First-principles data

| crystal | theory | remark | log10 of an upper bound on the high-pressure rate constant in s⁻¹ at 200 °C | log10 of an upper bound on the high-pressure rate constant in s⁻¹ at 300 °C | log10 of an upper bound on the high-pressure rate constant in s⁻¹ at 400 °C |
|---|---|---|---|---|---|
| gas-phase reaction TaF → Ta + F | a collision-limit estimate on CCSD(T)//PBE0-D3(BJ) | not checked against measurements; spin-orbit coupling is treated only roughly; the program warned about an electronic state | -45.3 | -34.7 | -27.3 |
| gas-phase reaction AlMeF2 → AlF2 + Me | a collision-limit estimate on PBE0-D3(BJ) | not checked against measurements | -19.8 | -13.2 | -8.6 |